Computed values

A two-dimensional crystal of Bi1 Sb3 Sn2 Te8 in Pm (layer count 1) was studied in rev-vdW-DF2, where its mean electron effective mass equals 0.10 m_e. Br2 Ge1 I2 Pb1 in P2/m was studied in rVV10, where its lattice constant a equals 6.620 Å, its lattice constant b equals 4.316 Å, its lattice constant c equals 7.562 Å, its density equals 5.330 g/cm³, its mean distance to the nearest neighbour equals 2.987 Å and its β of the conventional cell equals 90.77 °. The (100) facet of Pd1 Pt1 Si2 in Pmn2_1 (3.6 Å thick) was studied in DFT (PBE), where its density of states within about 0.4 eV of the Fermi level equals 0.559 states/eV per atom. A neutral vacancy on the oxygen sublattice (3-fold site) in baddeleyite-type hafnium(IV) oxide (24-atom host supercell) was studied in DFT (PBEsol), where its mean outward shift of the defect site's first shell of neighbours equals -0.016 Å and its largest shift of a host atom equals 0.070 Å. The (010) facet of Al1 Ga1 In1 Sb3 in Imm2 (8.9 Å thick) was studied in DFT (LDA) (remark: doubtful: it includes the strain energy of another functional's geometry), where its surface energy equals 0.63 J/m2. Within DFT (LDA), the (10-10) facet of aluminium nitride (8.1 Å thick) (remark: doubtful: it includes the strain energy of another functional's geometry) is found to have a surface energy of 2.39 J/m2. Within PET-MAD-S 1.6 (machine-learned potential), the (100) surface of KCuS2 in Cmcm (8.1 Å film) is found to have a surface energy of 0.23 J/m2. Within DFT (LDA), As1 In3 Sb2 in P3m1 (remark: doubtful) is found to have a density of states within about 0.2 eV of the Fermi level of 0.040 states/eV per atom. A tantalum dopant on a titanium site in strontium titanium trioxide in P4/mmm (-0.75% (001) epitaxial strain, dopant fraction 1/8) was studied in MACE-MPA-0+D3(BJ) (machine-learned potential), where its substitution energy equals 0.26 eV. The (10-10) surface of wurtzite AlP in P63mc (13.4 Å film) was studied in hybrid DFT (HSE06), where its electron affinity equals 3.67 eV. Sb substituting for Ge in a sheet of GeTe (25% Sb) was studied in DFT (r2SCAN), where its work function equals 3.69 eV. The (11-20) facet of Al2 N1 P1 in R3m (10.3 Å thick) was studied in DFT (PBEsol), where its mean distance to the nearest neighbour equals 1.988 Å, its distance between the film's outermost nuclei equals 9.826 Å and its shortest distance between two atoms equals 1.820 Å. Within PET-OMat-S (machine-learned potential), Al2 As10 Ga5 In3 in Pm is found to have a volume of 25.4 Å³/atom. Within RPBE, a zirconium dopant on a scandium site (site 1 of 2) in In1 N4 Sc2 Y1 in P4mm (site fraction 1/8) (remark: doubtful) is found to have a net spin moment of the cell of 0.331 μB and a largest spin moment on one atom of 0.046 μB. Within DFT (PBEsol), Lu1 N3 Sc2 in P-3m1 is found to have a formation energy of -2.07 eV/atom. Within DFT (r2SCAN), B substituting for C in MoSiC2 in P-4m2 (12.5% B) is found to have a density of states within about 0.4 eV of the Fermi level of 0.533 states/eV per atom. Co2 Ge1 Pd1 Pt1 Si3 in Pm was studied in DFT (PBE), where its density of states within about 0.4 eV of the Fermi level equals 0.310 states/eV per atom and its energy of mixing from PtPdCo2Si4 and PtPdCo2Ge4 in the Pm structure equals 10.03 meV/atom. A neutral vacancy on the germanium sublattice (next to 4 Si) in Ge2 Si1 in Pmn2_1 (supercell of 24 atoms, under germanium-rich conditions) was studied in DFT (PBE) (remark: doubtful), where its formation energy equals 2.46 eV. Within revTPSS, the (11-20) facet of Al4 As2 P1 Sb1 in R3m (8.2 Å thick) is found to have a theoretical band gap of 0.98 eV. luzonite-type AlGa3As4 was studied in PW91, where its bulk modulus equals 65 GPa. WPI in P63mc was studied in PBE+D3(BJ), where its formation energy equals 0.01 eV/atom. Within SCAN, a neutral vacancy on the oxygen sublattice (5-fold site) in K3 O8 Ta1 in I-42m (24-atom cell, μi = μi(pure element)) (remark: doubtful: it includes the strain energy of another functional's geometry) is found to have a formation energy of -0.03 eV. Within hybrid DFT (HSE06), Ge1 O8 Si1 Sn2 in Cmm2 is found to have a theoretical widest gap near the Fermi level of 2.977 eV and a theoretical gap between filled and empty levels of 2.977 eV. Within DFT (LDA), a neutral In-on-S antisite (site 1 of 2) in In4TeSeS2 in P3m1 (32-atom cell) (remark: doubtful) is found to have a net spin moment of the cell of 0.327 μB and a largest spin moment on one atom of 0.087 μB.